Relaxed structures from a DFT study of these cases, among others:
- the reaction N(surface) + 3 HF(g) → 3 F(surface) + NH3(g) on β-Si3N4(0001) with 6.0 F and 6.0 NH per nm², after replacing 0.7 N per nm² by 3 F each
- the reaction N(surface) + 3/2 F2(g) → 3 F(surface) + 1/2 N2(g) on β-Si3N4(0001) with 6.0 F and 6.0 NH per nm², after replacing 0.7 N per nm² by 3 F each
- the removal of one surface atom as SiF4(g) on β-Si3N4(0001) with 6.0 F and 6.0 NH per nm², after replacing 0.7 N per nm² by 3 F each
- the reaction N(surface) + 3 HF(g) → 3 F(surface) + NH3(g) on β-Si3N4(0001) with 6.0 F and 6.0 NH per nm², after replacing 1.3 N per nm² by 3 F each
- the reaction N(surface) + 3/2 F2(g) → 3 F(surface) + 1/2 N2(g) on β-Si3N4(0001) with 6.0 F and 6.0 NH per nm², after replacing 1.3 N per nm² by 3 F each
- the removal of one surface atom as SiF4(g) on β-Si3N4(0001) with 6.0 F and 6.0 NH per nm², after replacing 1.3 N per nm² by 3 F each
- the reaction N(surface) + 3 HF(g) → 3 F(surface) + NH3(g) on β-Si3N4(0001) with 6.0 F and 6.0 NH per nm², after replacing 2.0 N per nm² by 3 F each
- the reaction N(surface) + 3/2 F2(g) → 3 F(surface) + 1/2 N2(g) on β-Si3N4(0001) with 6.0 F and 6.0 NH per nm², after replacing 2.0 N per nm² by 3 F each

They can include metastable forms and reference structures, such as a clean host or a free molecule. Learned potentials proposed many of the starting structures, and made any amorphous part.

The surface at one coverage (F12H27N59Si45), relaxed in r2SCAN+rVV10 with the first 60 atoms held:
143
Lattice="13.1581 0 0 -6.5791 11.3953 0 0 0 28" pbc="T T F"
H 10.907 0.976 2
H 6.859 1.361 2
H 1.971 1.461 2
H 4.328 4.775 2
H 0.28 5.159 2
H 8.55 5.26 2
H -2.251 8.573 2
H 6.859 8.958 2
H 1.971 9.058 2
H 4.546 1.866 2.36
H -0.657 2.727 2.36
H 9.269 3.005 2.359
H -2.033 5.664 2.36
H 5.922 6.525 2.36
H 2.689 6.803 2.359
H 4.546 9.463 2.36
H -0.657 10.323 2.36
H -3.89 10.602 2.359
N 8.772 0 3.197
Si 10.487 0.212 3.197
Si 7.731 1.379 3.197
Si 1.52 2.207 3.197
N -0.203 2.392 3.197
N 4.609 2.426 3.197
N 8.752 2.779 3.197
N 2.193 3.798 3.197
Si 3.908 4.011 3.197
Si 1.152 5.177 3.197
Si 8.099 6.006 3.197
N -1.97 6.225 3.197
N 6.376 6.191 3.197
N 2.173 6.577 3.197
N -4.386 7.597 3.197
Si -2.672 7.809 3.197
Si 7.731 8.975 3.197
Si 1.52 9.804 3.197
N -0.203 9.989 3.197
N 4.609 10.023 3.197
N -4.406 10.375 3.197
N 4.386 0 4.649
N 10.985 1.02 4.649
N 1.97 1.372 4.649
N 6.783 1.406 4.649
Si 5.059 1.591 4.649
Si -1.152 2.42 4.649
Si 9.251 3.586 4.649
N -2.193 3.799 4.649
N 4.406 4.818 4.649
N 0.203 5.205 4.649
N 8.549 5.171 4.649
Si -1.52 5.389 4.649
Si 5.427 6.218 4.649
Si 2.672 7.384 4.649
N 4.386 7.597 4.649
N -2.173 8.617 4.649
N 1.97 8.969 4.649
N 6.782 9.003 4.649
Si 5.059 9.188 4.649
Si -1.152 10.017 4.649
Si -3.908 11.183 4.649
N 8.777 0.009 6.107
Si 10.494 0.2 6.092
Si 7.736 1.391 6.096
Si 1.506 2.205 6.097
N -0.222 2.413 6.091
N 4.635 2.423 6.105
N 8.757 2.797 6.106
N 2.192 3.795 6.146
Si 3.908 3.997 6.1
Si 1.16 5.18 6.104
Si 8.086 6.004 6.094
N -1.94 6.217 6.109
N 6.354 6.168 6.108
N 2.17 6.595 6.103
N 8.774 7.587 6.104
Si -2.666 7.799 6.095
Si 7.746 8.977 6.09
Si 1.514 9.816 6.089
N -0.212 9.983 6.102
N 4.625 10.014 6.104
N -4.378 10.363 6.094
N 2.003 1.326 7.449
N 10.979 1.026 7.535
N 6.794 1.382 7.544
Si -1.188 2.424 7.519
N 8.573 5.197 7.537
N -2.198 8.622 7.538
N 2.01 9.01 7.529
N 6.803 8.973 7.537
Si 5.07 1.585 7.574
Si 9.24 3.607 7.574
N 4.332 4.832 7.558
N 0.23 5.147 7.572
Si -1.495 5.392 7.58
Si 5.411 6.204 7.576
Si 2.675 7.418 7.554
Si 5.089 9.191 7.571
Si -1.145 9.997 7.577
Si -3.897 11.17 7.567
N -2.192 3.806 7.665
N 4.394 7.602 7.663
N -2.174 11.383 7.684
H 1.954 1.855 8.308
F -0.22 2.39 8.783
N 4.584 2.501 8.944
N 8.703 2.745 8.95
N 6.443 6.162 8.938
N -1.982 6.295 8.945
N 2.129 6.569 8.93
N -0.116 9.942 8.948
N 4.62 10.1 8.943
Si 10.488 0.241 8.991
Si 7.736 1.355 8.985
Si 3.895 4.043 9.022
Si 1.142 5.208 9.032
Si 8.129 6.02 8.982
Si -2.693 7.83 8.984
Si 7.734 8.953 8.987
Si 1.572 9.823 8.982
N -4.454 10.336 8.956
N 8.793 0.012 9.14
N -4.383 7.599 9.136
N 2.192 3.887 9.459
H 4.653 1.974 9.807
H 9.18 3.002 9.806
H -1.957 5.772 9.812
H 5.982 6.388 9.81
H 2.607 6.834 9.783
H 4.668 9.585 9.814
H -0.584 10.181 9.814
H -4.008 10.624 9.819
F 10.992 1.096 10.226
F 6.766 1.33 10.25
F 2.079 9 10.249
F 4.473 4.873 10.256
F 8.62 5.198 10.254
F 0.152 5.302 10.272
F -2.222 8.669 10.253
F 6.766 8.925 10.254
F 2.21 1.393 10.498
Si 1.879 2.908 10.818
F 0.424 2.949 11.378
F 2.857 3.271 11.997

The surface at one coverage (F15H27N58Si45), relaxed in r2SCAN+rVV10 with the first 60 atoms held:
145
Lattice="13.1581 0 0 -6.5791 11.3953 0 0 0 28" pbc="T T F"
H 10.907 0.976 2
H 6.859 1.361 2
H 1.971 1.461 2
H 4.328 4.775 2
H 0.28 5.159 2
H 8.55 5.26 2
H -2.251 8.573 2
H 6.859 8.958 2
H 1.971 9.058 2
H 4.546 1.866 2.36
H -0.657 2.727 2.36
H 9.269 3.005 2.359
H -2.033 5.664 2.36
H 5.922 6.525 2.36
H 2.689 6.803 2.359
H 4.546 9.463 2.36
H -0.657 10.323 2.36
H -3.89 10.602 2.359
N 8.772 0 3.197
Si 10.487 0.212 3.197
Si 7.731 1.379 3.197
Si 1.52 2.207 3.197
N -0.203 2.392 3.197
N 4.609 2.426 3.197
N 8.752 2.779 3.197
N 2.193 3.798 3.197
Si 3.908 4.011 3.197
Si 1.152 5.177 3.197
Si 8.099 6.006 3.197
N -1.97 6.225 3.197
N 6.376 6.191 3.197
N 2.173 6.577 3.197
N -4.386 7.597 3.197
Si -2.672 7.809 3.197
Si 7.731 8.975 3.197
Si 1.52 9.804 3.197
N -0.203 9.989 3.197
N 4.609 10.023 3.197
N -4.406 10.375 3.197
N 4.386 0 4.649
N 10.985 1.02 4.649
N 1.97 1.372 4.649
N 6.783 1.406 4.649
Si 5.059 1.591 4.649
Si -1.152 2.42 4.649
Si 9.251 3.586 4.649
N -2.193 3.799 4.649
N 4.406 4.818 4.649
N 0.203 5.205 4.649
N 8.549 5.171 4.649
Si -1.52 5.389 4.649
Si 5.427 6.218 4.649
Si 2.672 7.384 4.649
N 4.386 7.597 4.649
N -2.173 8.617 4.649
N 1.97 8.969 4.649
N 6.782 9.003 4.649
Si 5.059 9.188 4.649
Si -1.152 10.017 4.649
Si -3.908 11.183 4.649
N 8.771 0.006 6.112
Si 10.483 0.205 6.09
Si 7.737 1.388 6.094
Si 1.51 2.195 6.102
N -0.217 2.375 6.105
N 4.629 2.425 6.101
N 8.758 2.788 6.097
N 2.191 3.791 6.118
Si 3.91 4.002 6.094
Si 1.16 5.178 6.087
Si 8.093 6.019 6.101
N -1.991 6.2 6.092
N 6.364 6.197 6.101
N 2.172 6.585 6.095
Si -2.673 7.806 6.11
Si 7.727 9.022 6.141
Si 1.517 9.813 6.084
N -0.199 10.015 6.097
N 4.554 9.997 6.075
N -4.384 10.399 6.099
N 8.753 7.618 6.184
N 4.386 4.818 7.539
N 0.204 5.197 7.529
N 8.578 5.178 7.539
Si -1.505 5.341 7.51
N -2.115 8.642 7.475
N 1.946 8.977 7.534
Si 4.99 9.175 7.535
Si -3.837 11.196 7.548
N 4.441 0.031 7.639
N 10.981 0.981 7.556
N 1.988 1.371 7.55
N 6.81 1.406 7.552
Si 5.097 1.622 7.574
Si -1.155 2.385 7.578
Si 9.253 3.584 7.561
N 10.966 3.775 7.621
Si 5.42 6.203 7.563
Si 2.642 7.388 7.562
N 4.368 7.576 7.642
N 6.723 9.191 7.569
Si -1.135 10.021 7.558
H -2.65 8.415 8.308
F -1.941 6.141 8.814
N -0.138 2.431 8.942
N 6.463 6.226 8.916
N 2.108 6.528 8.938
N 4.428 9.988 8.926
N -4.245 10.199 8.879
Si 10.434 0.194 8.991
Si 7.737 1.386 9.002
Si 1.54 2.212 8.994
N 4.606 2.505 8.955
N 8.747 2.737 8.953
Si 3.886 4.035 8.992
Si 1.138 5.141 8.976
Si 8.12 5.95 8.993
Si 1.524 9.813 8.976
N -0.193 9.961 9.038
N 2.19 3.801 9.144
Si 7.298 9.774 9.079
N 2.153 11.392 9.129
F 8.902 7.32 9.18
F 6.631 11.114 9.62
H 6.046 6.622 9.749
H 4.242 9.396 9.726
H -3.793 10.508 9.734
H 4.565 1.941 9.797
H -0.635 2.611 9.811
H 9.267 2.991 9.789
H 2.588 6.774 9.794
F 4.349 4.905 10.242
F 0.155 5.194 10.235
F 2.028 8.96 10.225
F 10.906 1.01 10.263
F 2.063 1.394 10.251
F 6.785 1.387 10.274
F 8.528 5.153 10.29
F 6.984 8.773 10.267
Si -0.986 9.958 10.534
H -1.593 4.587 10.705
F -1.837 8.649 10.727
F -2.036 11.132 10.685
F -2.064 3.798 10.857
F 0.025 10.078 11.721

The surface at one coverage (F15H27N58Si45), relaxed in r2SCAN+rVV10 with the first 60 atoms held:
145
Lattice="13.1581 0 0 -6.5791 11.3953 0 0 0 28" pbc="T T F"
H 10.907 0.976 2
H 6.859 1.361 2
H 1.971 1.461 2
H 4.328 4.775 2
H 0.28 5.159 2
H 8.55 5.26 2
H -2.251 8.573 2
H 6.859 8.958 2
H 1.971 9.058 2
H 4.546 1.866 2.36
H -0.657 2.727 2.36
H 9.269 3.005 2.359
H -2.033 5.664 2.36
H 5.922 6.525 2.36
H 2.689 6.803 2.359
H 4.546 9.463 2.36
H -0.657 10.323 2.36
H -3.89 10.602 2.359
N 8.772 0 3.197
Si 10.487 0.212 3.197
Si 7.731 1.379 3.197
Si 1.52 2.207 3.197
N -0.203 2.392 3.197
N 4.609 2.426 3.197
N 8.752 2.779 3.197
N 2.193 3.798 3.197
Si 3.908 4.011 3.197
Si 1.152 5.177 3.197
Si 8.099 6.006 3.197
N -1.97 6.225 3.197
N 6.376 6.191 3.197
N 2.173 6.577 3.197
N -4.386 7.597 3.197
Si -2.672 7.809 3.197
Si 7.731 8.975 3.197
Si 1.52 9.804 3.197
N -0.203 9.989 3.197
N 4.609 10.023 3.197
N -4.406 10.375 3.197
N 4.386 0 4.649
N 10.985 1.02 4.649
N 1.97 1.372 4.649
N 6.783 1.406 4.649
Si 5.059 1.591 4.649
Si -1.152 2.42 4.649
Si 9.251 3.586 4.649
N -2.193 3.799 4.649
N 4.406 4.818 4.649
N 0.203 5.205 4.649
N 8.549 5.171 4.649
Si -1.52 5.389 4.649
Si 5.427 6.218 4.649
Si 2.672 7.384 4.649
N 4.386 7.597 4.649
N -2.173 8.617 4.649
N 1.97 8.969 4.649
N 6.782 9.003 4.649
Si 5.059 9.188 4.649
Si -1.152 10.017 4.649
Si -3.908 11.183 4.649
Si 10.492 0.196 6.098
Si 7.738 1.387 6.107
Si 1.503 2.2 6.098
N -0.227 2.4 6.093
N 4.651 2.424 6.109
N 8.752 2.799 6.104
N 2.195 3.784 6.147
Si 3.912 3.996 6.102
Si 1.168 5.173 6.101
Si 8.09 6.013 6.09
N -1.937 6.218 6.108
N 6.36 6.17 6.106
N 2.196 6.564 6.091
N -4.379 7.597 6.109
Si -2.66 7.798 6.093
Si 7.743 8.983 6.094
Si 1.509 9.81 6.092
N -0.217 10.012 6.089
N 4.636 10.019 6.105
N -4.376 10.367 6.097
N 8.776 0.005 6.15
N 2.01 8.931 7.439
N 1.996 1.325 7.453
Si -1.194 2.423 7.519
N 8.588 5.212 7.529
Si 2.692 7.386 7.546
N -2.168 8.62 7.537
N 6.804 8.986 7.545
Si -1.172 10.015 7.526
N 10.944 1.033 7.551
N 6.813 1.36 7.578
Si 5.079 1.591 7.581
Si 9.251 3.626 7.554
N 4.345 4.826 7.56
N 0.241 5.152 7.572
Si -1.482 5.398 7.577
Si 5.428 6.197 7.581
Si 5.08 9.187 7.574
Si -3.901 11.176 7.57
N -2.184 3.813 7.653
N 4.412 7.59 7.672
N -2.174 11.392 7.677
H 1.961 1.863 8.308
H 1.947 9.442 8.308
F -0.21 2.397 8.768
F -0.197 9.98 8.788
N 4.563 2.495 8.94
N 8.727 2.773 8.931
N 6.467 6.155 8.94
N -1.976 6.296 8.941
N 2.155 6.555 8.935
N 4.59 10.102 8.944
Si 10.511 0.264 9.032
Si 7.733 1.417 9.037
Si 3.89 4.043 9.023
Si 1.149 5.211 9.037
Si 8.153 6.028 8.982
Si -2.67 7.839 8.992
Si 7.743 8.959 8.99
N -4.436 10.337 8.961
N -4.364 7.611 9.142
N 8.808 0.118 9.477
N 2.189 3.883 9.464
H 4.593 1.951 9.795
H 9.247 3.006 9.77
H -1.937 5.779 9.811
H 6.002 6.373 9.813
H 2.651 6.81 9.781
H 4.713 9.601 9.816
H -3.941 10.585 9.81
F 11.151 1.112 10.209
F 8.651 5.204 10.249
F -2.155 8.689 10.226
F 6.723 1.509 10.257
F 4.479 4.87 10.253
F 0.153 5.306 10.271
F 6.767 8.93 10.25
F 2.089 8.969 10.424
F 2.227 1.401 10.517
Si 1.869 2.911 10.827
Si 1.938 10.494 10.81
F 0.403 2.937 11.358
F 0.543 10.651 11.491
F 3.052 10.718 11.9
F 2.818 3.3 12.019

The surface at one coverage (F18H27N57Si45), relaxed in r2SCAN+rVV10 with the first 60 atoms held:
147
Lattice="13.1581 0 0 -6.5791 11.3953 0 0 0 28" pbc="T T F"
H 10.907 0.976 2
H 6.859 1.361 2
H 1.971 1.461 2
H 4.328 4.775 2
H 0.28 5.159 2
H 8.55 5.26 2
H -2.251 8.573 2
H 6.859 8.958 2
H 1.971 9.058 2
H 4.546 1.866 2.36
H -0.657 2.727 2.36
H 9.269 3.005 2.359
H -2.033 5.664 2.36
H 5.922 6.525 2.36
H 2.689 6.803 2.359
H 4.546 9.463 2.36
H -0.657 10.323 2.36
H -3.89 10.602 2.359
N 8.772 0 3.197
Si 10.487 0.212 3.197
Si 7.731 1.379 3.197
Si 1.52 2.207 3.197
N -0.203 2.392 3.197
N 4.609 2.426 3.197
N 8.752 2.779 3.197
N 2.193 3.798 3.197
Si 3.908 4.011 3.197
Si 1.152 5.177 3.197
Si 8.099 6.006 3.197
N -1.97 6.225 3.197
N 6.376 6.191 3.197
N 2.173 6.577 3.197
N -4.386 7.597 3.197
Si -2.672 7.809 3.197
Si 7.731 8.975 3.197
Si 1.52 9.804 3.197
N -0.203 9.989 3.197
N 4.609 10.023 3.197
N -4.406 10.375 3.197
N 4.386 0 4.649
N 10.985 1.02 4.649
N 1.97 1.372 4.649
N 6.783 1.406 4.649
Si 5.059 1.591 4.649
Si -1.152 2.42 4.649
Si 9.251 3.586 4.649
N -2.193 3.799 4.649
N 4.406 4.818 4.649
N 0.203 5.205 4.649
N 8.549 5.171 4.649
Si -1.52 5.389 4.649
Si 5.427 6.218 4.649
Si 2.672 7.384 4.649
N 4.386 7.597 4.649
N -2.173 8.617 4.649
N 1.97 8.969 4.649
N 6.782 9.003 4.649
Si 5.059 9.188 4.649
Si -1.152 10.017 4.649
Si -3.908 11.183 4.649
Si 10.492 0.2 6.093
Si 7.74 1.396 6.1
Si 1.512 2.218 6.105
N -0.208 2.42 6.092
N 4.61 2.405 6.092
N 8.732 2.819 6.111
Si 3.913 3.999 6.094
Si 1.161 5.194 6.1
Si 8.091 6.017 6.105
N -1.969 6.204 6.092
N 6.371 6.218 6.092
N 2.153 6.617 6.111
Si -2.666 7.797 6.094
Si 7.74 8.993 6.1
Si 1.512 9.815 6.105
N -0.208 10.017 6.092
N 4.61 10.002 6.092
N -4.426 10.415 6.111
N 8.773 0.009 6.152
N 2.193 3.808 6.152
N -4.386 7.606 6.152
N 11.003 1.066 7.442
N 4.424 4.865 7.442
N -2.155 8.664 7.442
Si 5.073 1.569 7.528
Si -1.166 2.43 7.548
Si -1.507 5.366 7.528
Si 5.414 6.228 7.549
Si 5.072 9.165 7.528
Si -1.165 10.027 7.548
N 1.988 1.429 7.58
N 6.788 1.378 7.554
Si 9.23 3.61 7.584
N 0.209 5.176 7.555
N 8.568 5.228 7.58
Si 2.651 7.408 7.584
N 1.989 9.026 7.58
N 6.788 8.975 7.555
Si -3.927 11.207 7.584
N 4.37 0.02 7.664
N 10.949 3.818 7.663
N 4.37 7.616 7.665
H 10.599 0.75 8.312
H 4.012 4.554 8.31
H -2.554 8.344 8.313
F 4.595 2.434 8.777
F -1.987 6.228 8.779
F 4.593 10.029 8.778
N -0.185 2.406 8.937
N 8.707 2.711 8.943
N 6.397 6.202 8.938
N 2.128 6.508 8.943
N -0.184 10.002 8.937
N -4.451 10.308 8.944
Si 7.673 1.374 9.036
Si 1.482 2.2 9.042
Si 1.095 5.171 9.036
Si 8.064 5.999 9.043
Si 7.672 8.972 9.036
Si 1.484 9.797 9.043
N 2.075 3.775 9.484
N 8.651 7.576 9.488
N 2.074 11.373 9.486
H -0.646 2.758 9.767
H 9.07 3.071 9.819
H 5.936 6.557 9.768
H 2.503 6.861 9.816
H -0.644 10.357 9.767
H -4.091 10.669 9.82
F 6.611 1.512 10.206
F 0.035 5.309 10.208
F 6.609 9.11 10.206
F 1.911 1.27 10.256
F 8.503 5.069 10.252
F 1.917 8.867 10.254
F 11.007 1.012 10.397
F 4.401 4.853 10.405
F -2.134 8.578 10.395
Si 9.685 0.257 10.812
Si 3.108 4.044 10.812
Si -3.476 7.862 10.813
F 3.592 2.761 11.555
F -3.076 6.597 11.633
F 3.542 10.379 11.6
F 8.978 1.251 11.809
F 2.384 4.985 11.847
F -4.169 8.894 11.781

The surface at one coverage (F21H27N56Si45), relaxed in r2SCAN+rVV10 with the first 60 atoms held:
149
Lattice="13.1581 0 0 -6.5791 11.3953 0 0 0 28" pbc="T T F"
H 10.907 0.976 2
H 6.859 1.361 2
H 1.971 1.461 2
H 4.328 4.775 2
H 0.28 5.159 2
H 8.55 5.26 2
H -2.251 8.573 2
H 6.859 8.958 2
H 1.971 9.058 2
H 4.546 1.866 2.36
H -0.657 2.727 2.36
H 9.269 3.005 2.359
H -2.033 5.664 2.36
H 5.922 6.525 2.36
H 2.689 6.803 2.359
H 4.546 9.463 2.36
H -0.657 10.323 2.36
H -3.89 10.602 2.359
N 8.772 0 3.197
Si 10.487 0.212 3.197
Si 7.731 1.379 3.197
Si 1.52 2.207 3.197
N -0.203 2.392 3.197
N 4.609 2.426 3.197
N 8.752 2.779 3.197
N 2.193 3.798 3.197
Si 3.908 4.011 3.197
Si 1.152 5.177 3.197
Si 8.099 6.006 3.197
N -1.97 6.225 3.197
N 6.376 6.191 3.197
N 2.173 6.577 3.197
N -4.386 7.597 3.197
Si -2.672 7.809 3.197
Si 7.731 8.975 3.197
Si 1.52 9.804 3.197
N -0.203 9.989 3.197
N 4.609 10.023 3.197
N -4.406 10.375 3.197
N 4.386 0 4.649
N 10.985 1.02 4.649
N 1.97 1.372 4.649
N 6.783 1.406 4.649
Si 5.059 1.591 4.649
Si -1.152 2.42 4.649
Si 9.251 3.586 4.649
N -2.193 3.799 4.649
N 4.406 4.818 4.649
N 0.203 5.205 4.649
N 8.549 5.171 4.649
Si -1.52 5.389 4.649
Si 5.427 6.218 4.649
Si 2.672 7.384 4.649
N 4.386 7.597 4.649
N -2.173 8.617 4.649
N 1.97 8.969 4.649
N 6.782 9.003 4.649
Si 5.059 9.188 4.649
Si -1.152 10.017 4.649
Si -3.908 11.183 4.649
Si 10.417 0.192 6.046
Si 7.7 1.367 6.09
Si 1.549 2.237 6.097
N -0.166 2.405 6.056
N 4.624 2.411 6.091
N 8.768 2.735 6.08
N 2.216 3.833 6.148
Si 3.933 4.011 6.107
Si 1.166 5.205 6.11
N -1.987 6.149 6.112
Si 8.075 6.057 6.056
N 6.37 6.22 6.107
N 2.164 6.632 6.115
N -4.376 7.608 6.123
Si -2.648 7.762 6.103
Si 7.751 9.003 6.09
Si 1.478 9.786 6.108
N -0.232 9.999 6.104
N 4.597 10.038 6.093
N -4.423 10.424 6.113
N 2.143 11.373 6.117
F 8.544 5.236 7.351
N 10.626 1.251 7.458
Si 5.049 1.551 7.524
Si 9.687 2.835 7.542
N 4.468 4.873 7.464
Si -1.496 5.25 7.536
N -2.144 8.608 7.472
N 6.791 8.967 7.528
Si 5.094 9.213 7.524
F 12.843 0.436 7.599
N 6.771 1.356 7.56
N 2.092 1.499 7.578
Si -0.905 2.048 7.601
N 0.239 5.203 7.572
Si 5.421 6.268 7.585
Si 2.662 7.432 7.588
N 1.961 9.034 7.596
Si -1.194 9.997 7.563
Si -3.949 11.233 7.59
N -2.023 3.646 7.664
N 4.384 7.664 7.663
N -2.22 11.392 7.666
H 10.497 0.648 8.273
H 4.035 4.563 8.326
H -2.484 8.217 8.341
F 4.606 2.42 8.777
F -2.065 6.088 8.76
F 4.599 10.09 8.766
N 8.667 2.751 8.919
N 2.171 6.54 8.947
N -4.472 10.317 8.947
N -0.066 2.4 9.048
Si 1.13 5.215 9.049
N 6.318 6.262 9.043
F -4.422 7.672 9.006
Si 7.735 8.921 8.963
N -0.236 9.964 8.976
Si 7.629 1.402 9.054
Si 1.615 2.239 9.08
H 7.013 5.527 9.131
Si 1.439 9.791 9.062
N 2.123 3.839 9.54
N 2.019 11.385 9.488
H -0.489 3.066 9.678
H 9.101 3.119 9.759
H 2.64 6.828 9.801
H -0.67 10.421 9.772
H -3.951 10.537 9.788
F 2.244 1.307 10.204
F 6.597 1.58 10.238
F 0.051 5.345 10.209
F 1.891 8.893 10.285
F 10.761 1.267 10.427
N 6.758 8.704 10.361
Si 6.059 7.131 10.475
F 4.578 4.402 10.603
Si 9.627 0.243 10.827
F 4.524 7.318 10.804
Si 3.064 4.124 10.934
F 6.363 11.239 11.273
F 3.732 10.354 11.393
F 2.528 5.437 11.623
Si 6.87 9.805 11.646
F 6.706 6.347 11.677
F 8.846 0.94 11.998
F 3.032 2.993 12.011
F -4.778 9.984 12.06
F 6.072 9.266 12.878

The surface at one coverage (F27H27N54Si45), relaxed in r2SCAN+rVV10 with the first 60 atoms held:
153
Lattice="13.1581 0 0 -6.5791 11.3953 0 0 0 28" pbc="T T F"
H 10.907 0.976 2
H 6.859 1.361 2
H 1.971 1.461 2
H 4.328 4.775 2
H 0.28 5.159 2
H 8.55 5.26 2
H -2.251 8.573 2
H 6.859 8.958 2
H 1.971 9.058 2
H 4.546 1.866 2.36
H -0.657 2.727 2.36
H 9.269 3.005 2.359
H -2.033 5.664 2.36
H 5.922 6.525 2.36
H 2.689 6.803 2.359
H 4.546 9.463 2.36
H -0.657 10.323 2.36
H -3.89 10.602 2.359
N 8.772 0 3.197
Si 10.487 0.212 3.197
Si 7.731 1.379 3.197
Si 1.52 2.207 3.197
N -0.203 2.392 3.197
N 4.609 2.426 3.197
N 8.752 2.779 3.197
N 2.193 3.798 3.197
Si 3.908 4.011 3.197
Si 1.152 5.177 3.197
Si 8.099 6.006 3.197
N -1.97 6.225 3.197
N 6.376 6.191 3.197
N 2.173 6.577 3.197
N -4.386 7.597 3.197
Si -2.672 7.809 3.197
Si 7.731 8.975 3.197
Si 1.52 9.804 3.197
N -0.203 9.989 3.197
N 4.609 10.023 3.197
N -4.406 10.375 3.197
N 4.386 0 4.649
N 10.985 1.02 4.649
N 1.97 1.372 4.649
N 6.783 1.406 4.649
Si 5.059 1.591 4.649
Si -1.152 2.42 4.649
Si 9.251 3.586 4.649
N -2.193 3.799 4.649
N 4.406 4.818 4.649
N 0.203 5.205 4.649
N 8.549 5.171 4.649
Si -1.52 5.389 4.649
Si 5.427 6.218 4.649
Si 2.672 7.384 4.649
N 4.386 7.597 4.649
N -2.173 8.617 4.649
N 1.97 8.969 4.649
N 6.782 9.003 4.649
Si 5.059 9.188 4.649
Si -1.152 10.017 4.649
Si -3.908 11.183 4.649
Si 10.482 0.21 6.106
Si 7.731 1.394 6.11
Si 1.507 2.214 6.098
N -0.212 2.408 6.108
N 4.571 2.401 6.088
N 8.761 2.791 6.089
Si 3.904 4.006 6.107
Si 1.156 5.188 6.11
Si 8.087 6.014 6.096
N -2.008 6.203 6.085
N 6.368 6.207 6.108
N 2.184 6.587 6.087
Si -2.676 7.806 6.105
Si 7.733 8.994 6.112
Si 1.51 9.811 6.094
N -0.212 9.998 6.107
N 4.565 9.998 6.085
N -4.391 10.389 6.089
N 8.762 0.003 6.17
N 2.186 3.8 6.165
N 8.765 7.601 6.173
N 10.99 1.069 7.478
N 6.727 1.439 7.49
Si 5.046 1.593 7.539
Si 9.262 3.595 7.525
N 4.412 4.869 7.479
N 0.153 5.24 7.49
Si -1.525 5.376 7.519
Si 2.688 7.388 7.523
N -2.17 8.67 7.481
N 1.958 8.957 7.549
N 6.727 9.041 7.49
Si 5.048 9.182 7.527
Si -3.9 11.198 7.53
N 1.948 1.365 7.553
Si -1.148 2.422 7.578
N 8.53 5.162 7.553
Si 5.429 6.223 7.575
Si -1.154 10.027 7.566
N 4.376 0.013 7.681
N 10.954 3.807 7.662
N 4.378 7.606 7.665
H 10.558 0.766 8.346
H 3.975 4.563 8.344
H -2.701 8.443 8.315
H 7.215 1.286 8.365
H 0.629 5.094 8.376
H 7.208 8.955 8.379
F 4.591 2.429 8.804
F 8.772 2.758 8.782
F -1.988 6.216 8.792
F 2.203 6.558 8.782
F 4.583 10.006 8.805
F -4.388 10.333 8.762
Si 1.483 2.114 9.024
N -0.207 2.373 9.044
Si 8.057 5.912 9.014
N 6.377 6.176 9.044
Si 1.502 9.715 9.005
N -0.184 9.982 9.024
F 2.157 3.54 9.205
F 8.768 7.321 9.228
F 2.176 11.136 9.219
F 2.013 1.234 10.207
F 8.588 5.033 10.212
F 2.001 8.843 10.221
F 10.842 1.502 10.402
F 4.287 5.318 10.439
Si -1.088 2.489 10.532
Si 5.509 6.312 10.539
F -2.365 9.556 10.5
Si -0.99 10.323 10.49
F 5.301 0.454 10.68
F 0.257 5.673 10.707
H -2.321 7.046 10.664
F 6.84 9.628 10.671
H 3.887 7.935 10.802
H 10.408 4.027 10.912
N -1.738 3.987 10.967
N 4.884 7.824 10.96
Si -1.028 5.397 11.599
N -2.085 6.72 11.593
Si 5.636 9.2 11.595
F -0.105 1.994 11.655
F 6.504 5.843 11.661
F -0.116 9.847 11.695
F 4.594 10.367 11.667
F -4.44 7.782 12.192
Si -3.029 7.437 12.795
F 6.221 8.977 13.028
F -0.506 5.202 13.069
F -2.433 8.778 13.349
F -3.195 6.456 14.005
